We ran DFT (LDA) on HfO2 + 6.25 at.% Mg + 6.25 at.% Mo (cation basis), orthorhombic Pbca, antipolar (stress-free, one quasi-random Hf28Mg2Mo2O64 cell) (remark: not checked against measurements) and found that its relative energy with respect to the ferroelectric Pca2_1 phase is -11.7 meV per formula unit.
When monoclinic-phase HfO2 (P21/c) with 3.12% of anion sites occupied by N and 3.12% by H (stress-free, Hf32O60N2H2 cell) is calculated with DFT (LDA) (remark: not checked against measurements), the relative energy with respect to the ferroelectric Pca2_1 phase is -65.6 meV per formula unit.
We ran DFT-PBEsol on antipolar orthorhombic (Pbca) Hf0.25Zr0.75O2 doped with 6.25 cat.% La, charge-compensated by oxygen vacancies on 1.56% of the O sites (stress-free, one quasi-random Zr23Hf7La2O63 cell) (remark: not checked against measurements) and found that its relative energy with respect to the ferroelectric Pca2_1 phase is -6.2 meV per formula unit.
We ran DFT-r2SCAN on vacancy-compensated Tm-doped Hf0.5Zr0.5O2 (monoclinic, P21/c) with 6.25% Tm on cation sites and 1.56% vacancies on O sites (stress-free, one quasi-random Hf15Zr15Tm2O63 cell) (remark: not checked against measurements) and found that its relative energy with respect to the ferroelectric Pca2_1 phase is -47.8 meV per formula unit.